First-principles data

BiIn5Ni2Pd2 in P3m1, #156 / SG4 / density of states within about 0.2 eV of the Fermi level: 0.409 states/eV per atom
Ta4Ge3P in R-3m / HSE06 hybrid DFT / density of states within about 0.2 eV of the Fermi level: 0.290 states/eV per atom
Co4MoPt in F-43m, #216, (001) plane strained biaxially by +3% / GGA-PBEsol / density of states within about 0.2 eV of the Fermi level: 1.678 states/eV per atom / spin polarisation near the Fermi level: -55.95 % / largest spin moment on one atom: 1.043 μB / orbital moment of the most magnetic element: 0.049 μB / energy relative to the unstrained cell: 25.76 meV/atom / mean in-plane stress, positive in tension: 10.89 GPa
Ge4NiZr in P4/mmm, #123, (001) plane strained biaxially by +2%, remaining dimensions unchanged / rMS-RPBEl / density of states within about 0.2 eV of the Fermi level: 0.451 states/eV per atom
BiInS2 in C2/c, #15 / r2SCAN meta-GGA / density of states within about 0.2 eV of the Fermi level: 0.149 states/eV per atom
CoSbTi2 in P21/m, #11 / HSE06 hybrid DFT / density of states within about 0.2 eV of the Fermi level: 0.409 states/eV per atom
Zr2CoGe in P21/m, +1% biaxial strain in the (010) plane / vdW-DF-C09 / density of states within about 0.2 eV of the Fermi level: 0.968 states/eV per atom
NbSSe5Ti2 in P3m1, #156 / MGGAC / density of states within about 0.2 eV of the Fermi level: 0.387 states/eV per atom
IrTi5 in P4/mmm, #123 / HSEsol / density of states within about 0.2 eV of the Fermi level: 0.788 states/eV per atom
Fe5Sn in P-3m1 / DFT-LDA / density of states within about 0.2 eV of the Fermi level: 0.834 states/eV per atom / spin polarisation near the Fermi level: -21.18 % / largest spin moment on one atom: 2.374 μB
C2PbSi7 in Imm2, #44 / optB88-vdW / density of states within about 0.2 eV of the Fermi level: 0.207 states/eV per atom
ReO3 (rhenium trioxide) in P6/mmm, #191, fixed WO3 cell / GGA-PBEsol / density of states within about 0.2 eV of the Fermi level: 0.206 states/eV per atom / mean Fermi velocity: 7.185 10⁵ m/s